Simulation summary

monoclinic Hf2Cu2Ga3 in C2/m, No. 12 by r²SCAN → formation energy per atom -0.37 eV per atom
hexagonal Rb5Pu3O12 in P-62m, No. 189 by r²SCAN+U → formation energy per atom -2.40 eV per atom
V13Mo3 in Amm2 by r²SCAN → formation energy per atom -0.06 eV per atom
orthorhombic La2Ir5Ge4 in Fmmm, No. 69 by r²SCAN → formation energy per atom -0.72 eV per atom
trigonal Fr2KBr3 in P-3m1, No. 164 by r²SCAN+rVV10 → formation energy per atom -1.94 eV per atom
trigonal Pa2PuO6 in P-3m1, No. 164 by r²SCAN → formation energy per atom -3.87 eV per atom
triclinic Rb2TaTe3 in P-1, No. 2 by r²SCAN+rVV10 → formation energy per atom -0.86 eV per atom
SrCaPt in Pnma by r²SCAN → formation energy per atom -0.78 eV per atom
tetragonal Ca2Pd5Zn2Ga in P4/mbm, No. 127 by r²SCAN → formation energy per atom -0.67 eV per atom
triclinic CaAg4F6 in P1, No. 1 by r²SCAN → formation energy per atom -1.95 eV per atom
LiZnSb in F-43m by r²SCAN → formation energy per atom -0.45 eV per atom
tetragonal MnZn4Po5 in I-4, No. 82 by r²SCAN+rVV10 → formation energy per atom -0.26 eV per atom
orthorhombic Ta3Cr8Si8 in Pnma, No. 62 by r²SCAN → formation energy per atom -0.35 eV per atom
orthorhombic RbNa2GaP2 in Ibam, No. 72 by r²SCAN+rVV10 → formation energy per atom -0.49 eV per atom
YZrAg4 in P4/mmm by r²SCAN → formation energy per atom -0.18 eV per atom
monoclinic Y4ScSe7 in Cm, No. 8 by r²SCAN+rVV10 → formation energy per atom -2.14 eV per atom